zincblende ZnS, interstitial Al atom; r2SCAN meta-GGA (remark: the guest may have taken a host atom's site; this charge state isn't settled); distance from the Al atom to its nearest neighbour, S (charge +3): 2.23 Å; distance from the Al atom to its nearest neighbour, S (charge +1): 2.36 Å